{"compound": "antiparallel bilayer of GaSe-type AlTe on InSe with its upper layer shifted 7/12 of the cell's long diagonal from AbbA AccA stacking", "system": "sites lettered from the bottom, anions in capitals, strained to a common lattice, AbbA BaaB is at 1/3", "method": "r²SCAN+rVV10", "remark": "not checked against measurements", "energy relative to AbbA BaaB stacking [meV per unit cell]": 10.87, "distance from the top atomic plane of the lower layer to the bottom atomic plane of the upper layer [Å]": 3.418, "electrostatic potential of the top vacuum region relative to the bottom one [mV]": 105.7}
{"compound": "an antiparallel bilayer of InSe in AbbA AccA stacking", "system": "sites lettered from the bottom, anions in capitals", "method": "HSE06-D3(BJ) on r²SCAN+rVV10 geometries", "remark": "not checked against measurements; sensitive to the layer spacing, which this method didn't relax", "energy relative to AbbA BaaB stacking [meV per unit cell]": 129.90}
{"compound": "a bilayer of GaSe-type In2SSe (Se-In-In-S from the bottom) on InSe midway between AbbA BaaB and AbbA CbbC stacking", "system": "sites lettered from the bottom, anions in capitals, strained to a common lattice", "method": "DFT (LDA)", "remark": "not checked against measurements", "energy relative to AbbA BaaB stacking [meV per unit cell]": 16.89, "distance from the top atomic plane of the lower layer to the bottom atomic plane of the upper layer [Å]": 3.046, "electrostatic potential of the top vacuum region relative to the bottom one [mV]": -202.4}
{"compound": "antiparallel bilayer of GaS with its upper layer shifted 7/12 of the cell's long diagonal from AbbA AccA stacking", "system": "sites lettered from the bottom, anions in capitals, AbbA BaaB is at 1/3", "method": "r²SCAN+rVV10", "remark": "not checked against measurements", "energy relative to AbbA BaaB stacking [meV per unit cell]": 10.23, "distance from the top atomic plane of the lower layer to the bottom atomic plane of the upper layer [Å]": 3.253}